Calculated properties

scalar-relativistic r2SCAN predicts that the iodine–platinum neutral-atom pair in isolation (spin-polarized (unrestricted), lowest state found) has an expectation value of S² (1.5 Å apart) of 0.76, an expectation value of S² (1.6 Å apart) of 0.76, an expectation value of S² (1.8 Å apart) of 0.76, an expectation value of S² (2 Å apart) of 0.76 and an expectation value of S² (2.2 Å apart) of 0.77.